Relaxed structures from a DFT study of MoCl5 adsorbed on bare bixbyite In2O3(111)

They can include metastable forms and reference structures, such as a clean host or a free molecule. Learned potentials proposed many of the starting structures, and made any amorphous part.

A slab (Cl5In48MoO72, net moment 1 μB), relaxed in r2SCAN+rVV10 with the first 40 atoms held:
126
Lattice="14.3236 0 0 -7.1618 12.4046 0 0 0 29" pbc="T T F"
O -0.072 6.263 5
O 1.769 9.211 5
O -1.705 9.331 5
O 3.417 6.011 5.369
O -3.668 6.436 5.37
O 0.243 12.359 5.369
O 10.505 0.03 5.508
O 8.788 2.981 5.468
O 1.933 3.287 5.507
O 5.347 3.3 5.468
O 7.343 6.12 5.468
O 9.039 9.083 5.508
In -0.003 8.268 5.784
In 6.966 1.944 5.857
In 9.152 5.06 5.857
In 5.36 5.396 5.857
In -1.804 5.543 5.966
In 3.259 8.071 5.965
In -1.462 11.191 5.966
In 10.611 2.016 6.104
In 3.6 2.203 6.105
In 1.517 5.307 6.093
In 7.268 8.181 6.105
In -3.327 8.433 6.094
In 1.802 11.065 6.093
In 0.326 2.225 6.333
In -5.4 11.005 6.333
In 5.066 11.575 6.333
O 1.904 0.682 6.372
O 12.775 1.308 6.37
O 6.798 10.41 6.373
O 5.116 0.781 6.595
O 11.085 4.04 6.595
O 5.277 7.579 6.595
O -0.346 4.232 6.854
O 3.665 9.989 6.854
O -3.326 10.585 6.854
O 1.596 7.308 7.069
O -1.633 7.364 7.07
O 0.03 10.133 7.069
O 7.206 2.201 7.942
O 5.449 5.041 7.941
O 8.812 5.156 7.951
O 3.465 2.387 8.224
O 7.497 8.202 8.232
O 10.525 1.803 8.251
O 1.923 4.88 8.369
O -3.917 8.284 8.362
O 1.971 11.65 8.368
O 0.296 1.969 8.479
O -5.599 11.135 8.473
O 5.292 11.685 8.467
In 5.605 7.102 8.73
In 2.055 0.827 8.794
In 5.345 1.291 8.751
In 10.532 3.963 8.768
In 6.856 10.219 8.792
In 12.579 1.33 8.899
In 7.146 4.138 8.943
In 0.005 4.141 8.975
In -3.578 10.327 8.964
In 3.569 10.368 8.985
In 1.746 6.95 9.137
In -2.05 7.432 9.12
In 0.308 10.444 9.137
In 8.689 1.148 9.178
In 3.781 4.282 9.172
In 8.979 6.964 9.187
O -0.301 6.285 9.487
O 5.187 9.025 9.5
O -1.591 9.527 9.452
O -1.908 3.356 9.595
O 1.932 9.027 9.551
O -3.26 12.374 9.568
O 6.808 0.075 9.701
O 10.862 5.85 9.714
O 3.805 6.44 9.685
O 8.815 3.229 9.945
O 5.496 3.121 9.973
O 7.095 6.071 9.974
O 1.652 0.933 10.844
O 7.072 10.563 10.89
O 12.7 0.826 11.006
O 0.343 4.049 11.103
O -3.854 10.102 11.085
O 3.656 10.759 11.117
O 8.971 0.694 11.326
O 3.221 4.214 11.329
O 9.226 7.486 11.325
O 0.318 10.284 11.446
O -1.923 7.591 11.546
In -0.313 6.081 11.633
O 1.544 7.003 11.599
In -1.772 9.663 11.594
In 5.377 9.437 11.663
In 7.031 0.06 11.849
In 10.726 6.05 11.846
In 3.676 6.218 11.819
In 2.113 9.198 11.753
In -3.818 12.248 11.835
In -1.511 3.002 11.852
In 10.905 0.285 12.047
In 1.803 2.745 11.984
In 8.848 2.933 12.04
In 8.63 9.473 11.963
In 0.084 0.039 12.052
In 5.149 3.205 12.077
In 7.34 6.305 12.079
O 10.832 2.454 12.183
O 3.872 8.179 12.303
O 6.932 2.139 12.468
O -1.906 5.021 12.47
O 8.949 4.999 12.486
O 5.519 5.272 12.454
O 6.947 8.298 12.52
O -1.901 11.573 12.451
O 3.648 1.831 12.576
O 0.064 1.989 12.92
O -5.486 11.354 12.907
O 5.396 10.974 13.295
Cl 2.356 10.439 13.996
Cl 11.365 0.795 14.508
Mo 4.878 10.812 15.007
Cl 5.148 8.582 15.339
Cl 6.853 11.387 15.938
Cl 3.607 11.182 16.885

A slab (Cl5In48MoO72, net moment 1 μB), relaxed in r2SCAN+rVV10 with the first 40 atoms held:
126
Lattice="14.3236 0 0 -7.1618 12.4046 0 0 0 29" pbc="T T F"
O -0.072 6.263 5
O 1.769 9.211 5
O -1.705 9.331 5
O 3.417 6.011 5.369
O -3.668 6.436 5.37
O 0.243 12.359 5.369
O 10.505 0.03 5.508
O 8.788 2.981 5.468
O 1.933 3.287 5.507
O 5.347 3.3 5.468
O 7.343 6.12 5.468
O 9.039 9.083 5.508
In -0.003 8.268 5.784
In 6.966 1.944 5.857
In 9.152 5.06 5.857
In 5.36 5.396 5.857
In -1.804 5.543 5.966
In 3.259 8.071 5.965
In -1.462 11.191 5.966
In 10.611 2.016 6.104
In 3.6 2.203 6.105
In 1.517 5.307 6.093
In 7.268 8.181 6.105
In -3.327 8.433 6.094
In 1.802 11.065 6.093
In 0.326 2.225 6.333
In -5.4 11.005 6.333
In 5.066 11.575 6.333
O 1.904 0.682 6.372
O 12.775 1.308 6.37
O 6.798 10.41 6.373
O 5.116 0.781 6.595
O 11.085 4.04 6.595
O 5.277 7.579 6.595
O -0.346 4.232 6.854
O 3.665 9.989 6.854
O -3.326 10.585 6.854
O 1.596 7.308 7.069
O -1.633 7.364 7.07
O 0.03 10.133 7.069
O 5.458 5.049 7.942
O 8.791 5.15 7.939
O 7.218 2.193 7.95
O 10.526 1.805 8.239
O 3.457 2.381 8.241
O 7.489 8.204 8.223
O 1.919 4.859 8.377
O -3.902 8.296 8.359
O 1.975 11.654 8.352
O 0.3 1.977 8.475
O -5.602 11.157 8.476
O 5.284 11.697 8.489
In 10.503 3.993 8.729
In 5.335 1.291 8.757
In 12.586 1.357 8.848
In 5.597 7.125 8.752
In 6.849 10.208 8.794
In 2.026 0.838 8.884
In 0.008 4.115 8.997
In 7.157 4.133 8.953
In -3.574 10.332 8.97
In 3.57 10.34 8.963
In 1.722 6.912 9.13
In -2.02 7.42 9.138
In 0.305 10.463 9.112
In 8.707 1.141 9.184
In 3.802 4.296 9.161
In 8.972 6.977 9.151
O 1.884 9.021 9.446
O 12.361 3.396 9.541
O -0.32 6.197 9.548
O -1.561 9.528 9.467
O 5.18 9.039 9.561
O -3.288 12.392 9.609
O 6.807 0.066 9.705
O 10.829 5.886 9.675
O 3.813 6.462 9.695
O 5.53 3.122 9.962
O 8.86 3.217 9.97
O 7.101 6.071 9.965
O 7.142 10.494 10.842
O 1.565 0.967 10.976
O 12.822 1.042 10.984
O -3.817 10.075 11.076
O 3.518 10.696 11.084
O 0.26 3.817 11.168
O 9.038 0.663 11.321
O 3.256 4.255 11.276
O 9.181 7.496 11.298
O 1.571 6.996 11.41
O -1.866 7.592 11.563
In 2.094 9.112 11.586
In -1.746 9.657 11.613
O 0.372 10.275 11.552
In -1.731 3.072 11.74
In -0.255 5.997 11.744
In 7.055 0.078 11.837
In 10.688 6.139 11.804
In 3.666 6.258 11.847
In 5.351 9.572 11.833
In -3.814 12.232 11.863
In 11.061 0.192 11.983
In 1.923 2.823 12.036
In 8.646 9.436 11.956
In 8.915 2.893 12.074
In 5.223 3.24 12.06
In 7.329 6.319 12.07
In 7.193 12.27 12.084
O -2.023 5.046 12.313
O 8.95 4.988 12.438
O 3.799 8.246 12.433
O -1.869 11.573 12.443
O 3.763 1.833 12.463
O 6.986 2.14 12.473
O 10.827 2.238 12.532
O 5.512 5.303 12.459
O 6.914 8.306 12.557
O -5.431 11.27 12.905
O 5.418 11.455 12.911
Cl 1.144 5.123 13.835
O -1.185 3.172 13.925
Cl 1.023 1.512 14.058
Mo -0.309 3.418 15.374
Cl -1.324 5.231 16.293
Cl 1.7 3.461 16.539
Cl 13.001 1.899 16.716

A slab (Cl5In48MoO72, net moment 1 μB), relaxed in r2SCAN+rVV10 with the first 40 atoms held:
126
Lattice="14.3236 0 0 -7.1618 12.4046 0 0 0 29" pbc="T T F"
O -0.072 6.263 5
O 1.769 9.211 5
O -1.705 9.331 5
O 3.417 6.011 5.369
O -3.668 6.436 5.37
O 0.243 12.359 5.369
O 10.505 0.03 5.508
O 8.788 2.981 5.468
O 1.933 3.287 5.507
O 5.347 3.3 5.468
O 7.343 6.12 5.468
O 9.039 9.083 5.508
In -0.003 8.268 5.784
In 6.966 1.944 5.857
In 9.152 5.06 5.857
In 5.36 5.396 5.857
In -1.804 5.543 5.966
In 3.259 8.071 5.965
In -1.462 11.191 5.966
In 10.611 2.016 6.104
In 3.6 2.203 6.105
In 1.517 5.307 6.093
In 7.268 8.181 6.105
In -3.327 8.433 6.094
In 1.802 11.065 6.093
In 0.326 2.225 6.333
In -5.4 11.005 6.333
In 5.066 11.575 6.333
O 1.904 0.682 6.372
O 12.775 1.308 6.37
O 6.798 10.41 6.373
O 5.116 0.781 6.595
O 11.085 4.04 6.595
O 5.277 7.579 6.595
O -0.346 4.232 6.854
O 3.665 9.989 6.854
O -3.326 10.585 6.854
O 1.596 7.308 7.069
O -1.633 7.364 7.07
O 0.03 10.133 7.069
O 7.232 2.204 7.94
O 5.475 5.044 7.937
O 8.793 5.15 7.934
O 10.517 1.812 8.22
O 3.466 2.365 8.24
O 7.491 8.22 8.239
O 1.944 4.855 8.348
O -3.924 8.296 8.371
O 1.965 11.645 8.363
O 0.317 1.981 8.481
O -5.585 11.135 8.478
O 5.281 11.675 8.479
In 5.371 1.311 8.738
In 10.526 3.977 8.74
In 5.618 7.135 8.749
In 2.043 0.818 8.81
In 12.572 1.371 8.795
In 6.854 10.231 8.85
In 7.166 4.138 8.955
In 0.002 4.158 8.981
In -3.573 10.316 8.979
In 3.546 10.32 9.008
In 1.753 6.905 9.121
In -2.051 7.417 9.121
In 0.285 10.464 9.136
In 8.713 1.15 9.169
In 3.803 4.285 9.164
In 8.972 6.953 9.158
O -0.313 6.261 9.474
O 1.873 8.992 9.505
O -1.62 9.547 9.513
O -1.929 3.399 9.568
O 5.209 9.056 9.618
O -3.226 12.376 9.569
O 6.809 0.121 9.748
O 10.817 5.848 9.679
O 3.86 6.432 9.678
O 5.514 3.129 9.952
O 8.868 3.234 9.967
O 7.111 6.069 9.976
O 12.666 0.973 10.843
O 1.647 0.804 10.91
O 7.219 10.568 10.931
O 0.355 4.031 11.097
O 3.436 10.654 11.144
O -3.86 10.204 11.177
O 9.104 0.74 11.281
O 3.265 4.179 11.346
O 9.225 7.462 11.305
O 1.652 6.84 11.355
O -1.985 7.506 11.378
O 0.308 10.362 11.371
In -0.283 6.1 11.658
In 1.987 9.043 11.706
In -1.71 9.531 11.691
In -3.704 12.292 11.71
In -1.53 3 11.837
In 10.742 6.031 11.814
In 3.725 6.238 11.807
In 7.184 0.08 11.873
In 8.641 9.368 11.936
In 5.312 9.582 11.869
In 14.204 0.058 12.037
In 11.026 0.188 11.987
In 1.807 2.715 11.956
In 8.984 2.885 12.068
In 5.201 3.217 12.05
In 7.36 6.294 12.075
O 6.993 2.169 12.404
O -1.898 4.999 12.443
O 3.801 8.209 12.429
O 3.713 1.785 12.518
O 8.99 4.974 12.468
O 5.543 5.281 12.463
O 6.92 8.296 12.544
O 10.919 2.267 12.585
O -1.82 11.514 12.672
O 0.068 1.989 12.896
O 5.387 11.459 12.911
Cl 0.249 8.293 13.554
Cl -5.484 11.344 13.624
Cl -2.965 9.212 14.172
Cl 0.527 12.045 14.425
Mo -1.698 11.183 14.693
O -2.684 12.352 15.299
Cl -0.92 10.087 16.55
